DFT results

YSc3Ni4 (R-3m), neutral Y vacancy, 32-atom cell; DFT (LDA); N(E) within ~0.4 eV of E_F: 0.694 states/eV per atom